Calculated properties

Q: What does r2SCAN give for TaSc6O12 (#148)?
A: The formation energy per atom is -3.6 eV atom⁻¹.

Q: What does LDA+SOC give for Ag2CaS2 (#164)?
A: The formation energy per atom is -1.0 eV atom⁻¹.

Task: estimate the vdW-DF-cx result for InAl2Zr6N3 (#63) (remark: doubtful: it includes the strain energy of another functional's geometry).
Answer: formation energy per atom -1.3 eV atom⁻¹

Task: estimate the PBEsol result for CuNi3Co2 (#164).
Answer: formation energy per atom 0.0 eV atom⁻¹

Q: What does r2SCAN give for Au6In2Sn (C2/m)?
A: The formation energy per atom is -0.1 eV atom⁻¹.

Task: estimate the MACE-MPA-0 (machine-learned potential) result for PdRuP (#216).
Answer: formation energy per atom -0.4 eV atom⁻¹

Task: estimate the PBEsol result for RbO2F2 (C2/m).
Answer: formation energy per atom -1.1 eV atom⁻¹

Task: estimate the MS1 result for a 2D sheet of GeGaSbSe (#156) (thickness 1 layer) (remark: doubtful: it includes the strain energy of another functional's geometry).
Answer: formation energy per atom -0.2 eV atom⁻¹

Q: What does HSE06 give for Ir2Ru3Sc6 (#71)?
A: The formation energy per atom is -0.8 eV atom⁻¹.

Task: estimate the HSE06 result for CsRb3Na2As2 (P3m1).
Answer: formation energy per atom -0.4 eV atom⁻¹

Task: estimate the r2SCAN-L result for SnCdNa2S4 (#82) (remark: doubtful: it includes the strain energy of another functional's geometry).
Answer: formation energy per atom -0.9 eV atom⁻¹

Q: What does r2SCAN give for Rh3In4 (R-3m)?
A: The formation energy per atom is -0.5 eV atom⁻¹.

Q: What does r2SCAN+SOC give for Ti2Zr2N3 (#12) (remark: doubtful: it includes the strain energy of another functional's geometry)?
A: The formation energy per atom is -1.8 eV atom⁻¹.

Task: estimate the LDA result for Pb3Hg2Mg2GeAs8 (#5) (remark: doubtful: it includes the strain energy of another functional's geometry).
Answer: formation energy per atom 0.0 eV atom⁻¹

Task: estimate the r2SCAN result for Sn6Ru5Fe (#12) (remark: doubtful: it includes the strain energy of another functional's geometry).
Answer: formation energy per atom 0.0 eV atom⁻¹

Q: What does r2SCAN+rVV10 give for Ca3Ba3AsP5 (#146) (remark: doubtful: it includes the strain energy of another functional's geometry)?
A: The formation energy per atom is -1.2 eV atom⁻¹.

Q: What does rev-vdW-DF2 give for FeMnCaSi2 (#119)?
A: The formation energy per atom is -0.5 eV atom⁻¹.

Q: What does r2SCAN+rVV10 give for TlSe-type InGaTe2 (I4/mcm)?
A: The formation energy per atom is -0.3 eV atom⁻¹.

Q: What does PBEsol give for AlSr2GeP (#11)?
A: The formation energy per atom is -0.7 eV atom⁻¹.

Q: What does MS-PBEl give for Al6NiCuRh4 (#12) (remark: doubtful: it includes the strain energy of another functional's geometry)?
A: The formation energy per atom is -0.9 eV atom⁻¹.

Q: What does PBEsol give for Mn2In3 (P4/m) (remark: not the ground state)?
A: The formation energy per atom is 0.3 eV atom⁻¹.

Task: estimate the optB88-vdW result for Al3Sc5N8 (#99).
Answer: formation energy per atom -1.8 eV atom⁻¹

Task: estimate the PET-OMat-S (machine-learned potential) result for Ga2InAsSb2 (#44).
Answer: formation energy per atom -0.2 eV atom⁻¹

Task: estimate the PET-OMAD-S (machine-learned potential) result for Al3Au2PtTi2Hf (#38).
Answer: formation energy per atom -0.7 eV atom⁻¹